DFT results

SiS (Cmc2₁), (010) biaxial strain, ε = +1% | HSE06+D3(BJ) (remark: doubtful) | calculated lowest direct bandgap 0.774 eV
ordered Sc₀.₅Al₀.₅N (P4/mmm) | DFT-HSE06 | calculated lowest direct bandgap 1.808 eV
SiSeH₂ (Cm), at the lattice parameters of SiSH₂ | optB88-vdW | calculated lowest direct bandgap 2.567 eV
stannite Cu2CdSnSe4 (I-42m) | DFT-HSE06 | calculated lowest direct bandgap 0.609 eV; vs expt.: band gap 0.96 eV (tetragonal)
half-Heusler LiCdP | DFT (LDA) | calculated lowest direct bandgap 0.686 eV; vs expt.: band gap 1.3 eV (half-Heusler)
Cd₂MgS₃ (P6₃mc) | evGW0@r2SCAN | calculated lowest direct bandgap 3.017 eV
In₂Al₂P₃N (Pmm2) | DFT-HSE06 | calculated lowest direct bandgap 1.265 eV
B2NP (Pmn21), -0.75% uniaxial strain along [010] | PBEsol+D3 | calculated lowest direct bandgap 0.636 eV
Al₂SnSe (I4̄2d), (110) biaxial strain, ε = +2% | M08-SO | calculated lowest direct bandgap 3.226 eV
Rb₂Cu₂HfS₄ (C222) | HISS+SOC | calculated lowest direct bandgap 4.058 eV
tetragonal PbTiO3 (P4mm), +4.5% shear strain between [110] and [001] | DFT (LDA) | calculated lowest direct bandgap 2.873 eV
delafossite CuInO₂, +0.5% strain applied along the [0001] axis | GW (G0W0 from PBEsol) | calculated lowest direct bandgap 1.894 eV